First-principles data

formula, symmetry, case, functional, remark, result
monoclinic GaInO₄Zn, "P2/m, no. 10", "(Si_Ga–V_O) defect complex, Ga and Zn ordered in rows, charge +1, on the O site with 2 Ga at 1.88 to 2.15 Å and 2 Zn at 1.97 Å", r²SCAN, such values missed their lab check, "initial-state O 1s core-level binding energy shift relative to the pristine crystal, averaged over 2 atoms at 3.4 Å from the defect center (higher value of 2 inequivalent site types at that distance) 0.48 eV; average change in oxygen 1s binding energy from its perfect-crystal value for 3 atoms 4.1 Å from the defect center (initial-state approximation) 0.23 eV"
α-Al2O3, R-3c, "Ge on Al's site, charge -1", r²SCAN, such values missed their lab check, average change in oxygen 1s binding energy from its perfect-crystal value for 3 atoms 2.1 Å from the defect center (initial-state approximation) -0.95 eV; average change in oxygen 1s binding energy from its perfect-crystal value for 3 atoms 2.3 Å from the defect center (initial-state approximation) -0.78 eV; average change in oxygen 1s binding energy from its perfect-crystal value for 2 atoms 3.2 Å from the defect center (initial-state approximation) -0.32 eV; average change in oxygen 1s binding energy from its perfect-crystal value for 2 atoms 4.2 Å from the defect center (initial-state approximation) -0.62 eV
α-quartz O₂Si, -, "(C_Si–Mg_Si) defect complex, charge -2", r²SCAN, such values missed their lab check, initial-state ΔBE(O 1s) vs. defect-free crystal (single atom at r = 3.0 Å from defect center) -3.89 eV; initial-state ΔBE(Si 2p) vs. defect-free crystal (single atom at r = 3.2 Å from defect center) -1.32 eV; initial-state ΔBE(O 1s) vs. defect-free crystal (single atom at r = 3.3 Å from defect center) -1.84 eV; initial-state ΔBE(Si 2p) vs. defect-free crystal (single atom at r = 3.5 Å from defect center) -1.21 eV; initial-state ΔBE(Si 2p) vs. defect-free crystal (single atom at r = 3.6 Å from defect center) -2.58 eV; initial-state ΔBE(Si 2p) vs. defect-free crystal (single atom at r = 3.8 Å from defect center) -1.32 eV
monoclinic Ga₂O₃, -, "(C_O–C_O) defect complex, charge +2, on the O site with 3 Ga at 1.84 to 1.94 Å", r²SCAN, such values missed their lab check, initial-state ΔBE(O 1s) vs. defect-free crystal (single atom at r = 2.7 Å from defect center) 0.67 eV; average change in oxygen 1s binding energy from its perfect-crystal value for 2 atoms 2.8 Å from the defect center (initial-state approximation) 0.65 eV; initial-state ΔBE(O 1s) vs. defect-free crystal (single atom at r = 3.3 Å from defect center) 0.79 eV; initial-state ΔBE(O 1s) vs. defect-free crystal (single atom at r = 3.5 Å from defect center) 1.19 eV; initial-state ΔBE(O 1s) vs. defect-free crystal (single atom at r = 3.6 Å from defect center) 0.89 eV; initial-state ΔBE(O 1s) vs. defect-free crystal (single atom at r = 3.7 Å from defect center) 0.91 eV
hexagonal La₂O₃, "P3̄m1, no. 164", "(Hᵢ–Oᵢ) defect complex, charge +1, on the O site with 6 La at 2.73 Å", r²SCAN, such values missed their lab check, initial-state ΔBE(O 1s) vs. defect-free crystal (single atom at r = 1.4 Å from defect center) 2.49 eV; initial-state ΔBE(O 1s) vs. defect-free crystal (single atom at r = 1.8 Å from defect center) 0.18 eV; initial-state ΔBE(O 1s) vs. defect-free crystal (single atom at r = 2.1 Å from defect center) 1.95 eV; initial-state ΔBE(O 1s) vs. defect-free crystal (single atom at r = 2.8 Å from defect center) 2.54 eV; initial-state ΔBE(O 1s) vs. defect-free crystal (single atom at r = 3.1 Å from defect center) 0.14 eV; initial-state ΔBE(O 1s) vs. defect-free crystal (single atom at r = 3.6 Å from defect center) 0.20 eV
baddeleyite-type HfO₂, -, "(Sn_Hf–Oᵢ) defect complex, charge -2", r²SCAN, such values missed their lab check, "initial-state ΔBE(O 1s) vs. defect-free crystal (single atom at r = 3.1 Å from defect center) -0.45 eV; initial-state ΔBE(O 1s) vs. defect-free crystal (single atom at r = 3.2 Å from defect center) -0.56 eV; initial-state ΔBE(O 1s) vs. defect-free crystal (single atom at r = 3.3 Å from defect center) -0.42 eV; initial-state ΔBE(O 1s) vs. defect-free crystal (single atom at r = 3.4 Å from defect center) -0.03 eV; initial-state ΔBE(O 1s) vs. defect-free crystal (single atom at r = 3.6 Å from defect center) -0.56 eV; initial-state O 1s BE shift vs. pristine bulk (one atom at 3.7 Å from the defect center, lower-valued of 2 distinct environments there) -0.65 eV"
monoclinic ZrO2, P21/c, "La on Zr's site, charge -1", r²SCAN, such values missed their lab check, "initial-state ΔBE(O 1s) vs. defect-free crystal (single atom at r = 2.2 Å from defect center) -0.39 eV; initial-state O 1s BE shift vs. pristine bulk (one atom at 2.3 Å from the defect center, lower-valued of 2 distinct environments there) -0.52 eV; initial-state O 1s core-level binding energy shift relative to the pristine crystal for an atom 2.3 Å from the defect center (higher value of 2 inequivalent site types at that distance) -0.33 eV; O 1s BE(defective) − BE(pristine), initial state only, 3-atom mean for the lower-valued of 2 kinds of site at 2.4 Å from the defect centre -0.41 eV; initial-state O 1s core-level binding energy shift relative to the pristine crystal for an atom 2.4 Å from the defect center (higher value of 2 inequivalent site types at that distance) -0.26 eV; initial-state ΔBE(O 1s) vs. defect-free crystal (single atom at r = 3.6 Å from defect center) -0.09 eV"
bixbyite In2O3, Ia-3, "Zn on In's site next to a vacancy of O, charge +1, on the In site with 6 O at 2.13 to 2.23 Å", r²SCAN, such values missed their lab check, initial-state ΔBE(O 1s) vs. defect-free crystal (single atom at r = 3.6 Å from defect center) 0.79 eV; initial-state ΔBE(O 1s) vs. defect-free crystal (single atom at r = 3.7 Å from defect center) 0.89 eV; initial-state ΔBE(O 1s) vs. defect-free crystal (single atom at r = 5.2 Å from defect center) 0.55 eV
tetragonal O₃SrTi, "I4/mcm, no. 140", "Zn_Ti, charge -2", r²SCAN, such values missed their lab check, average change in oxygen 1s binding energy from its perfect-crystal value for 6 atoms 2.0 Å from the defect center (initial-state approximation) -0.18 eV
cubic O₃Sc₂, "Ia3̄, no. 206", "F_O, charge +1", r²SCAN, such values missed their lab check, initial-state ΔBE(O 1s) vs. defect-free crystal (single atom at r = 4.3 Å from defect center) 0.36 eV
cubic Y2O3, Ia-3, "interstitial H next to interstitial H, charge 0", r²SCAN, such values missed their lab check, initial-state ΔBE(O 1s) vs. defect-free crystal (single atom at r = 4.2 Å from defect center) -0.21 eV; initial-state ΔBE(O 1s) vs. defect-free crystal (single atom at r = 4.5 Å from defect center) -0.15 eV; initial-state ΔBE(O 1s) vs. defect-free crystal (single atom at r = 4.7 Å from defect center) 0.19 eV; initial-state ΔBE(O 1s) vs. defect-free crystal (single atom at r = 4.9 Å from defect center) 0.21 eV; initial-state ΔBE(O 1s) vs. defect-free crystal (single atom at r = 5.9 Å from defect center) 0.18 eV
HfZrO4, Pc, "N on O's site, polar orthorhombic phase, Hf and Zr in alternate (001) planes, charge +3, on the O site with 2 Zr at 2.04 to 2.16 Å and 1 Hf at 2.13 Å", r²SCAN, such values missed their lab check, "initial-state ΔBE(O 1s) vs. defect-free crystal (single atom at r = 3.1 Å from defect center) 0.46 eV; initial-state O 1s BE shift vs. pristine bulk (one atom at 3.2 Å from the defect center, lower-valued of 2 distinct environments there) 0.46 eV; initial-state O 1s core-level binding energy shift relative to the pristine crystal for an atom 3.2 Å from the defect center (higher value of 2 inequivalent site types at that distance) 0.65 eV; initial-state ΔBE(O 1s) vs. defect-free crystal (single atom at r = 3.7 Å from defect center) 0.44 eV; initial-state ΔBE(O 1s) vs. defect-free crystal (single atom at r = 3.8 Å from defect center) 0.65 eV; initial-state ΔBE(O 1s) vs. defect-free crystal (single atom at r = 4.1 Å from defect center) 0.67 eV"
OZn, -, "(V_O–V_O) defect complex, charge +2", r²SCAN, such values missed their lab check, initial-state O 1s core-level binding energy shift relative to the pristine crystal for an atom 4.2 Å from the defect center (higher value of 2 inequivalent site types at that distance) 0.73 eV
rutile SnO2, P42/mnm, "interstitial O, charge 0", r²SCAN, such values missed their lab check, "O 1s BE(defective) − BE(pristine), initial state only, 2-atom mean for the lower-valued of 2 kinds of site at 2.9 Å from the defect centre 0.08 eV; initial-state O 1s core-level binding energy shift relative to the pristine crystal, averaged over 2 atoms at 2.9 Å from the defect center (higher value of 2 inequivalent site types at that distance) 0.12 eV; initial-state ΔBE(O 1s) vs. defect-free crystal (single atom at r = 3.2 Å from defect center) 0.11 eV; initial-state ΔBE(O 1s) vs. defect-free crystal (single atom at r = 3.6 Å from defect center) -0.15 eV; initial-state ΔBE(O 1s) vs. defect-free crystal (single atom at r = 4.0 Å from defect center) 0.15 eV; initial-state ΔBE(O 1s) vs. defect-free crystal (single atom at r = 4.7 Å from defect center) 0.16 eV"
wurtzite BeO, P63mc, "interstitial H, charge -1", r²SCAN, such values missed their lab check, "O 1s BE(defective) − BE(pristine), initial state only, 3-atom mean for the lower-valued of 2 kinds of site at 2.0 Å from the defect centre -1.08 eV; initial-state O 1s core-level binding energy shift relative to the pristine crystal, averaged over 3 atoms at 2.0 Å from the defect center (higher value of 2 inequivalent site types at that distance) -0.82 eV; average change in oxygen 1s binding energy from its perfect-crystal value for 3 atoms 3.3 Å from the defect center (initial-state approximation) -0.89 eV"
anatase TiO2, I41/amd, "vacancy of O next to interstitial H, charge +1", r²SCAN, such values missed their lab check; the H fills the vacancy, initial-state ΔBE(O 1s) vs. defect-free crystal (single atom at r = 4.0 Å from defect center) 0.23 eV